Computed values

With r2SCAN meta-GGA, we obtain for tetragonal Zn₃AuLa (I4mm) a mean atoms-in-molecules (AIM) basin volume for La of 22.7 Å3, a mean atoms-in-molecules (AIM) basin volume for Au of 26.4 Å3 and a mean atoms-in-molecules (AIM) basin volume for Zn of 17.1 Å3.
With r2SCAN meta-GGA, we obtain for orthorhombic UPbLiS₄ (Imma) a mean atoms-in-molecules (AIM) basin volume for Li of 4.0 Å3, a mean atoms-in-molecules (AIM) basin volume for Pb of 24.2 Å3, a mean atoms-in-molecules (AIM) basin volume for U of 18.9 Å3 and a mean atoms-in-molecules (AIM) basin volume for S of 30.9 Å3.
Calculations on V6MoCr3 (P21/m) with r2SCAN meta-GGA yield a mean atoms-in-molecules (AIM) basin volume for V of 11.7 Å3, a mean atoms-in-molecules (AIM) basin volume for Mo of 18.4 Å3 and a mean atoms-in-molecules (AIM) basin volume for Cr of 14.1 Å3.
Calculations on monoclinic Mo₃W₄V₄ (C2/m) with r2SCAN meta-GGA yield a mean atoms-in-molecules (AIM) basin volume for V of 10.9 Å3, a mean atoms-in-molecules (AIM) basin volume for W of 17.7 Å3 and a mean atoms-in-molecules (AIM) basin volume for Mo of 16.4 Å3.
With r2SCAN meta-GGA, we obtain for monoclinic Al₅AgSe₈ (C2) a mean atoms-in-molecules (AIM) basin volume for Ag of 22.5 Å3, a mean atoms-in-molecules (AIM) basin volume for Al of 6.5 Å3 and a mean atoms-in-molecules (AIM) basin volume for Se of 36.6 Å3.
Calculations on ZrCu7Ga5 (Imm2) with r2SCAN meta-GGA yield a mean atoms-in-molecules (AIM) basin volume for Zr of 14.9 Å3, a mean atoms-in-molecules (AIM) basin volume for Cu of 12.6 Å3 and a mean atoms-in-molecules (AIM) basin volume for Ga of 14.8 Å3.
Calculations on RbSbSeO6 (P312) with r2SCAN meta-GGA yield a mean atoms-in-molecules (AIM) basin volume for Rb of 27.0 Å3, a mean atoms-in-molecules (AIM) basin volume for Sb of 9.4 Å3, a mean atoms-in-molecules (AIM) basin volume for Se of 6.4 Å3 and a mean atoms-in-molecules (AIM) basin volume for O of 15.2 Å3.
Calculations on orthorhombic Sn₃Zr (Cmcm) with r2SCAN meta-GGA yield a mean atoms-in-molecules (AIM) basin volume for Zr of 17.3 Å3 and a mean atoms-in-molecules (AIM) basin volume for Sn of 26.6 Å3.
Calculations on monoclinic Tl₃GeF₇ (Cm) with r2SCAN+rVV10 yield a mean atoms-in-molecules (AIM) basin volume for Tl of 29.5 Å3, a mean atoms-in-molecules (AIM) basin volume for Ge of 5.5 Å3 and a mean atoms-in-molecules (AIM) basin volume for F of 14.7 Å3.
With r2SCAN+rVV10, we obtain for triclinic C₁₀H₁₈N₂O₂ (P1̄) a mean atoms-in-molecules (AIM) basin volume for C of 8.1 Å3, a mean atoms-in-molecules (AIM) basin volume for H of 6.4 Å3, a mean atoms-in-molecules (AIM) basin volume for O of 16.5 Å3 and a mean atoms-in-molecules (AIM) basin volume for N of 13.5 Å3.
With r2SCAN+rVV10, we obtain for monoclinic NaGeCl₃ (P2₁/c) a mean atoms-in-molecules (AIM) basin volume for Na of 9.3 Å3, a mean atoms-in-molecules (AIM) basin volume for Ge of 19.9 Å3 and a mean atoms-in-molecules (AIM) basin volume for Cl of 33.7 Å3.
With r2SCAN+U, we obtain for monoclinic UAg₃I₂Br₆ (C2/m) a mean atoms-in-molecules (AIM) basin volume for Ag of 22.6 Å3, a mean atoms-in-molecules (AIM) basin volume for U of 18.9 Å3, a mean atoms-in-molecules (AIM) basin volume for I of 44.6 Å3 and a mean atoms-in-molecules (AIM) basin volume for Br of 36.6 Å3.
With r2SCAN+rVV10, we obtain for monoclinic C₂₁H₁₄O₂S (P2₁) a mean atoms-in-molecules (AIM) basin volume for C of 10.5 Å3, a mean atoms-in-molecules (AIM) basin volume for H of 6.5 Å3, a mean atoms-in-molecules (AIM) basin volume for O of 17.9 Å3 and a mean atoms-in-molecules (AIM) basin volume for S of 24.6 Å3.
With r2SCAN meta-GGA, we obtain for orthorhombic Al₂GaMgSr (Imm2) a mean atoms-in-molecules (AIM) basin volume for Sr of 20.1 Å3, a mean atoms-in-molecules (AIM) basin volume for Mg of 7.5 Å3, a mean atoms-in-molecules (AIM) basin volume for Ga of 35.3 Å3 and a mean atoms-in-molecules (AIM) basin volume for Al of 25.6 Å3.
Calculations on tetragonal SnSr₃Br₄F₄ (P4mm) with r2SCAN meta-GGA yield a mean atoms-in-molecules (AIM) basin volume for Sr of 17.3 Å3, a mean atoms-in-molecules (AIM) basin volume for Sn of 20.3 Å3, a mean atoms-in-molecules (AIM) basin volume for Br of 34.2 Å3 and a mean atoms-in-molecules (AIM) basin volume for F of 13.6 Å3.
With r2SCAN meta-GGA, we obtain for tetragonal Al₄CuIr₃Y₂ (P4̄m2) a mean atoms-in-molecules (AIM) basin volume for Y of 15.2 Å3, a mean atoms-in-molecules (AIM) basin volume for Ir of 33.4 Å3, a mean atoms-in-molecules (AIM) basin volume for Cu of 17.7 Å3 and a mean atoms-in-molecules (AIM) basin volume for Al of 7.0 Å3.
Calculations on tetragonal ZnRh₆Mn (P4/mmm) with r2SCAN meta-GGA yield a mean atoms-in-molecules (AIM) basin volume for Mn of 9.7 Å3, a mean atoms-in-molecules (AIM) basin volume for Rh of 14.9 Å3 and a mean atoms-in-molecules (AIM) basin volume for Zn of 10.2 Å3.
Calculations on tetragonal ReSr₂LiO₆ (I4/m) with r2SCAN meta-GGA yield a mean atoms-in-molecules (AIM) basin volume for Li of 2.9 Å3, a mean atoms-in-molecules (AIM) basin volume for Sr of 15.8 Å3, a mean atoms-in-molecules (AIM) basin volume for Re of 8.3 Å3 and a mean atoms-in-molecules (AIM) basin volume for O of 13.1 Å3.
Calculations on tetragonal AuNi₄Y₂As₃ (P4̄m2) with r2SCAN meta-GGA yield a mean atoms-in-molecules (AIM) basin volume for Y of 15.0 Å3, a mean atoms-in-molecules (AIM) basin volume for Ni of 13.3 Å3, a mean atoms-in-molecules (AIM) basin volume for Au of 20.5 Å3 and a mean atoms-in-molecules (AIM) basin volume for As of 19.2 Å3.
With r2SCAN meta-GGA, we obtain for tetragonal Lu₂Ba₃O₅F₂ (I4/mmm) a mean atoms-in-molecules (AIM) basin volume for Ba of 25.3 Å3, a mean atoms-in-molecules (AIM) basin volume for Lu of 11.6 Å3, a mean atoms-in-molecules (AIM) basin volume for O of 14.9 Å3 and a mean atoms-in-molecules (AIM) basin volume for F of 17.2 Å3.
Calculations on rhombohedral InZn₄Se₅ (R3m) with r2SCAN+rVV10 yield a mean atoms-in-molecules (AIM) basin volume for Zn of 14.7 Å3, a mean atoms-in-molecules (AIM) basin volume for In of 26.5 Å3 and a mean atoms-in-molecules (AIM) basin volume for Se of 31.4 Å3.
Calculations on triclinic C₂₄H₂₆N₄O₄ (P1̄) with r2SCAN+rVV10 yield a mean atoms-in-molecules (AIM) basin volume for C of 8.8 Å3, a mean atoms-in-molecules (AIM) basin volume for H of 6.6 Å3, a mean atoms-in-molecules (AIM) basin volume for O of 14.0 Å3 and a mean atoms-in-molecules (AIM) basin volume for N of 15.6 Å3.
With r2SCAN meta-GGA, we obtain for trigonal Al₁₃Ca₇ (P3̄m1) a mean atoms-in-molecules (AIM) basin volume for Ca of 15.1 Å3 and a mean atoms-in-molecules (AIM) basin volume for Al of 25.9 Å3.
With r2SCAN meta-GGA, we obtain for orthorhombic Mo₃VP₂ (Immm) a mean atoms-in-molecules (AIM) basin volume for V of 9.0 Å3, a mean atoms-in-molecules (AIM) basin volume for Mo of 14.2 Å3 and a mean atoms-in-molecules (AIM) basin volume for P of 15.3 Å3.